Simulation summary

A Ga atom (bonded to 4 O at 1.81 to 1.92 Å) (the lower in coupling of 2 such) in amorphous In-Ga-Zn oxide (In:Ga:Zn = 1:4:1) (defect-free, quenched sample 7) was studied in r2SCAN with semicore states (remark: such values missed their lab check; a learned potential made the glass), where its quadrupole coupling C_Q of ⁷¹Ga equals -20.9 MHz. Cl on C's site next to vanadium (V, which isn't a vacancy) on Si's site in 4H-SiC (P63mc) (on the quasi-cubic site of C and the quasi-cubic site of Si, net spin 2 μB at charge +2 and 3 μB at charge +1) was studied in r2SCAN meta-GGA (remark: the spin is unsure), where its mass-weighted displacement ΔQ between the charge states (+2/+1) equals 1.46 amu^½ Å and its largest displacement of an atom between the charge states (+2/+1) equals 0.25 Å.